DFT results

r2SCAN run on OsTcTe4 (P21/c) finished: net magnetization = 0.2 μB per atom
r2SCAN run on Hf3VPd4Sn4(3 1 0) slab (P-43m) finished: surface energy γ = 1.7 J/m2
r2SCAN run on TcNi2B2 (C2/m) finished: rigidity modulus = 117.8 GPa, Young's modulus = 311 GPa
r2SCAN run on SrHf2CoP4 (C2/m) finished: calculated Eg = 0.0 eV